Computed values

formula	symmetry	system	functional	calculated smallest direct gap [eV]	experiment
CuAu-ordered GaAs₀.₅Sb₀.₅	-	-	MS2	0.223	GaAs0.5Sb0.5 (alloy, F-43m): band gap = 0.81 eV
Ga2AlAs3	I-4m2	+0.75% uniaxial strain along [100]	GGA-PBEsol	0.762	-
cubic K₂NiF₆ (potassium hexafluoronickelate(IV))	Fm3̄m, No. 225	in the Rb₂NiF₆ lattice	GGA-PBEsol	1.806	-
tetragonal ScYN₂	P4/nmm, No. 129	-	HSE06	1.029	-